the reaction CH3C(C)C(CH2)CH3* + O* → CH3C(CH2)C(C)CH2* + OH* on Ru(10-15) was studied in harmonic transition-state theory on rev-vdW-DF2 (remark: this method missed its lab check on barriers), where its log₁₀(k$_{1}$/s⁻¹), forward step, per site with θ = 1 for each adsorbed reactant, T = 200 °C equals -0.5, its log₁₀(k$_{1}$/s⁻¹), forward step, per site with θ = 1 for each adsorbed reactant, T = 300 °C equals 1.8, its log₁₀(k$_{1}$/s⁻¹), forward step, per site with θ = 1 for each adsorbed reactant, T = 400 °C equals 3.4 and its log₁₀(k_−1/s⁻¹), reverse step, per site with θ = 1 for each reacting adsorbate, T = 300 °C equals 1.3. Within harmonic transition-state theory on r²SCAN+rVV10//rev-vdW-DF2, the reaction CH$_{3}$N(CH)CH$_{2}$* + O* → CH$_{3}$N(CH)CH* + OH* on the Mo(110) surface (remark: the same calculation in rev-vdW-DF2 missed its lab check on barriers) is found to have a log₁₀(k$_{1}$/s⁻¹), forward step, per site with θ = 1 for each adsorbed reactant, T = 200 °C of -1.5, a log₁₀(k$_{1}$/s⁻¹), forward step, per site with θ = 1 for each adsorbed reactant, T = 300 °C of 1.0, a log₁₀(k$_{1}$/s⁻¹), forward step, per site with θ = 1 for each adsorbed reactant, T = 400 °C of 2.8 and a log₁₀(k_−1/s⁻¹), reverse step, per site with θ = 1 for each reacting adsorbate, T = 300 °C of 7.6. Within harmonic transition-state theory on r²SCAN+rVV10//rev-vdW-DF2, the surface reaction C$_{2}$H$_{4}$_ads → CH$_{2}$CH_ads + H_ads on single-crystal Rh(111) (remark: the same calculation in rev-vdW-DF2 missed its lab check on barriers; the slab's lower magnetic state isn't used) is found to have a log10 k$_{fwd}$ (s⁻¹) at 200 °C of 9.0, a log10 k$_{fwd}$ (s⁻¹) at 300 °C of 9.6, a log10 k$_{fwd}$ (s⁻¹) at 400 °C of 10.0, a log₁₀(k_−1/s⁻¹), reverse step, per site with θ = 1 for each reacting adsorbate, T = 300 °C of 7.3 and a log10 of the reaction probability per incident gas molecule at 300 °C of 0.0. the reaction cyclo[CH(O)CH2CH2CHCHCH2CH2CH]* → cod* + O* on Ir(211) (cod: 1,5-cyclooctadiene) was studied in harmonic transition-state theory on RPBE//rev-vdW-DF2, where its log10 k$_{fwd}$ (s⁻¹) at 200 °C equals 3.5, its log10 k$_{fwd}$ (s⁻¹) at 300 °C equals 5.3, its log10 k$_{fwd}$ (s⁻¹) at 400 °C equals 6.6 and its log₁₀(k_−1/s⁻¹), reverse step, per site with θ = 1 for each reacting adsorbate, T = 300 °C equals -4.7.